{"formula": "In-Ga-Zn oxide (amorphous, 2:3:1 metal atomic ratio)", "case": "O atom (bonded to 1 In, 1 Ga and 1 Zn; 3.97 Å from the defect) at an O vacancy (charge 0; the missing O was bonded to 1 In and 2 Ga; nearest metals In at 1.3 Å, Ga at 1.8 Å, Ga at 2.4 Å, In at 3.3 Å and Zn at 3.5 Å)", "xc": "HSE06 on r2SCAN geometries", "remark": "such values missed their lab check; a learned potential made the glass", "quadrupole coupling C_Q of ¹⁷O [MHz]": 5.30}